DFT results

## InGaO3(10-11) (space group R-3, no. 148), 8.6 Å thick
PBE results
remark: doubtful: it includes the strain energy of another functional's geometry
surface energy per unit area: 1.52 J/m2

## PbSi4Ge5 (space group I-4m2), (100) surface, 6.1 Å film
PET-OMat-S (machine-learned potential) results
remark: doubtful: the cells may differ in a second way, such as a distortion that only some of them made, so their differences needn't come from the stated change
surface energy per unit area: 0.78 J/m2

## FeB-type TiSi (space group Pnma), (001) surface, 12.3 Å film
PET-MAD-S 1.6 (machine-learned potential) results
surface energy per unit area: 2.55 J/m2

## CuGaSeTe(010) (space group Cc, no. 9), 4.1 Å thick
PET-OMAD-S (machine-learned potential) results
surface energy per unit area: 0.33 J/m2